First-principles data

| crystal | space group | system | theory | remark | axial ⁴⁷Ti hyperfine coupling b (A∥ = a + 2b) [MHz] |
|---|---|---|---|---|---|
| HfO2 | Pca21 | Ti on Hf's site next to a vacancy of O, charge +1, spin 1/2, on the O site with 4 Hf at a mean 2.18 Å, about C1 symmetry, nucleus: Ti with 6 O at 1.91 to 2.30 Å, part of the defect and with the most spin | HSE06 hybrid DFT | transition-metal guests' couplings missed their lab check; the electron may be partly the host's own; the orbital term is left out, and may be large | 14.4 |